First-principles data

hybrid DFT (HSE06) gives Cr3Mo3Ge2 [R-3, #148] (SL with (m, n) = (2, 2)) a near-Fermi-level density of states (DOS, window half-width ≈ 0.4 eV) of 0.477 states/eV per atom.
DFT (r2SCAN) predicts that CrP (chromium phosphide) [P63/mmc, #194] has a near-Fermi-level density of states (DOS, window half-width ≈ 0.4 eV) of 0.532 states/eV per atom.
DFT (r2SCAN) gives ordered Cu2GeSe1.5S1.5 [Pmm2, #25] (SL with (m, n) = (1, 1)) a near-Fermi-level density of states (DOS, window half-width ≈ 0.4 eV) of 0.153 states/eV per atom.
MS-B86bl gives ZnPbBi2 [P4/mmm] a near-Fermi-level density of states (DOS, window half-width ≈ 0.4 eV) of 0.515 states/eV per atom.
DFT (r2SCAN) predicts that W2BC2 [Imm2, #44] has a near-Fermi-level density of states (DOS, window half-width ≈ 0.4 eV) of 0.405 states/eV per atom.
DFT-PBEsol gives Y10CP [R-3m, #166] (SL with (m, n) = (2, 2)) a near-Fermi-level density of states (DOS, window half-width ≈ 0.4 eV) of 1.225 states/eV per atom.
AM05 predicts that ordered ReSTe0.5Se0.5 [Imm2, #44] (SL with (m, n) = (1, 1)) has a near-Fermi-level density of states (DOS, window half-width ≈ 0.4 eV) of 0.131 states/eV per atom.
DFT-PBEsol gives Pt2B [P63/mmc] a near-Fermi-level density of states (DOS, window half-width ≈ 0.4 eV) of 0.511 states/eV per atom.
DFT (LDA) gives CaPbCu4O6 [Pmm2, #25] (SL with (m, n) = (1, 1)) a near-Fermi-level density of states (DOS, window half-width ≈ 0.4 eV) of 0.315 states/eV per atom.
DFT (r2SCAN) predicts that NbPd [P4/nmm, #129] has a near-Fermi-level density of states (DOS, window half-width ≈ 0.4 eV) of 0.764 states/eV per atom.
AM05 predicts that ReB [I41/amd, #141] has a near-Fermi-level density of states (DOS, window half-width ≈ 0.4 eV) of 0.456 states/eV per atom.
hybrid DFT (HSE06) predicts that CdTiAl2 [P4/mmm, #123] has a near-Fermi-level density of states (DOS, window half-width ≈ 0.4 eV) of 0.278 states/eV per atom, a polycrystalline shear modulus in the Voigt-Reuss-Hill approximation of 69.64 GPa, an E_Hill of 171.0 GPa, a c11 of 199.0 GPa, a c12 of 65.02 GPa and a c13 of 55.24 GPa.
DFT-PBEsol gives orthorhombic copper germanium selenide [Imm2, #44] a near-Fermi-level density of states (DOS, window half-width ≈ 0.4 eV) of 0.196 states/eV per atom.
DFT (r2SCAN) gives MnFe3PdNi [Pm, #6] a near-Fermi-level density of states (DOS, window half-width ≈ 0.4 eV) of 0.710 states/eV per atom, a spin polarisation near the Fermi level of -56.03 % and a largest local spin magnetic moment μ_spin of 3.336 Bohr magnetons.
MN15-L gives CuRuAl2 [P4/mmm, #123] (SL with (m, n) = (1, 1)) a near-Fermi-level density of states (DOS, window half-width ≈ 0.4 eV) of 0.270 states/eV per atom.
vdW-DF-cx predicts that VRh [Cmmm, #65] has a near-Fermi-level density of states (DOS, window half-width ≈ 0.4 eV) of 0.913 states/eV per atom.
hybrid DFT (HSE06) predicts that Ce2IrPtSi2 [Imm2, #44] (SL with (m, n) = (1, 1)) has a near-Fermi-level density of states (DOS, window half-width ≈ 0.4 eV) of 0.758 states/eV per atom.
optPBE-vdW gives BaNi2Ga [R-3m, #166] a near-Fermi-level density of states (DOS, window half-width ≈ 0.4 eV) of 0.690 states/eV per atom.
TASK gives W2HfVS8 [Pma2] (2 + 2 superlattice) (remark: doubtful: the average over energy may be far from the value at the Fermi level itself, and can even change the other way) a near-Fermi-level density of states (DOS, window half-width ≈ 0.4 eV) of 0.404 states/eV per atom.
DFT-PBEsol predicts that marcasite-type ruthenium dinitride has a near-Fermi-level density of states (DOS, window half-width ≈ 0.4 eV) of 0.481 states/eV per atom, a polycrystalline shear modulus in the Voigt-Reuss-Hill approximation of 186.9 GPa, an E_Hill of 472.2 GPa, a ν_H of 0.263, an aggregate compressional wave velocity V_P of 8.460 km s⁻¹ and a S-wave velocity of the polycrystalline material of 4.795 km s⁻¹.
vdW-DF gives TaMoRhCu5 [Amm2] (1 + 1 superlattice) a near-Fermi-level density of states (DOS, window half-width ≈ 0.4 eV) of 0.796 states/eV per atom.
DFT (r2SCAN) gives Mg2LiY [P4/mmm, #123] (SL with (m, n) = (1, 1)) a near-Fermi-level density of states (DOS, window half-width ≈ 0.4 eV) of 0.754 states/eV per atom.
v2-sregTM gives Co4Si [I4/m, #87] a near-Fermi-level density of states (DOS, window half-width ≈ 0.4 eV) of 1.132 states/eV per atom, a spin polarisation near the Fermi level of -42.59 % and a largest local spin magnetic moment μ_spin of 1.180 Bohr magnetons.
DFT-PBEsol predicts that Hf4MnFe3 [P4/mmm] (remark: doubtful: the average over energy may be far from the value at the Fermi level itself, and can even change the other way) has a near-Fermi-level density of states (DOS, window half-width ≈ 0.4 eV) of 0.655 states/eV per atom.